First-principles data

Cs adatom on a freestanding h-BN monolayer
functional: r2SCAN+rVV10
remark: a further charge may be stable
equilibrium charge state at midgap: 1 e

free-standing 2H-MoTe₂ ML with Zr at one Mo site and an H atom adsorbed beside it
functional: rev-vdW-DF2
equilibrium charge state at midgap: -1 e

Ru interstitial inside the layer of free-standing monolayer 2H-WS₂
functional: dielectric-dependent range-separated hybrid r2SCAN
remark: its charges may be different centres; a charge is only barely stable
equilibrium charge state at midgap: 0.00 e
maximum stable charge state: 1 e
lowest stable charge state: -1 e

selenium substituting for sulfur in a free-standing black-phosphorus-like puckered GeS monolayer
functional: r2SCAN+rVV10
equilibrium charge state at midgap: 0.00 e

out-of-plane pair of neighboring N_Se substitutions in unsupported monolayer 2H-MoSe₂
functional: HSE
remark: a charge is only barely stable
equilibrium charge state at midgap: 0.00 e
maximum stable charge state: 0.00 e
lowest stable charge state: -2 e